DFT results

With r²SCAN, we obtain for O in an interstitial position neighboring the Ca vacancy (O$_{i}$–V$_{Ca}$) in calcium silicide CaSi (Cmcm, No. 63) (in a hole beside the vacant site) (remark: not checked against measurements) a formation energy relative to that of another arrangement of the same pair of -0.47 eV, a relative formation energy of O (most stable site = 0) under extreme Ca-rich conditions, at which a native defect forms at no energy cost of 3.17 eV, a relative formation energy of O (most stable site = 0) under extreme Si-rich conditions, at which a native defect forms at no energy cost of 0.04 eV and a formation energy relative to the most stable O site, at the midpoint of the chemical potential range of 1.33 eV.
With PBEsol, we obtain for N in an interstitial position neighboring the Li vacancy (N$_{i}$–V$_{Li}$) in LiAl intermetallic (Fd$\bar{3}$m, No. 227) (in a hole beside the vacant site) (remark: not checked against measurements; may not be converged with the cell's size) a formation energy relative to that of another arrangement of the same pair of -0.31 eV.